Within PET-OMAD-S (machine-learned potential), the (010) surface of La6C2N in C2/m (5.5 Å film) is found to have a surface energy of 0.8 J/m².

monoclinic FeAsO4(010) (film 12.2 angstroms in thickness) was studied in PBEsol (remark: not the ground state), where its surface energy equals 0.6 J/m².